Q: What does PBEsol+D4 give for sodium arsenide (#194) (at the lattice parameters of Na₃Sb) (remark: without LO-TO splitting)?
A: The maximum zone-center phonon frequency (no LO-TO splitting) is 172 cm⁻¹.

Task: estimate the PBE result for ordered Sn₀.₁₂₅Ge₀.₁₂₅Si₀.₇₅ (#160) (remark: without LO-TO splitting).
Answer: maximum zone-center phonon frequency (no LO-TO splitting) 463 cm⁻¹

Q: What does PBEsol give for lithium thiogallate (#166) (remark: without LO-TO splitting)?
A: The maximum zone-center phonon frequency (no LO-TO splitting) is 347 cm⁻¹.

Q: What does LDA give for LiAgO (#216) (remark: without LO-TO splitting)?
A: The maximum zone-center phonon frequency (no LO-TO splitting) is 263 cm⁻¹.